At the PBE0-D3(BJ)//ωB97X-D3(BJ) level, the gas-phase formation of SiHCl2I and AlHI2 from SiH2Cl2 and AlI3 via ligand exchange (remark: not checked against measurements) shows a 298 K reaction enthalpy of 62.9 kJ/mol.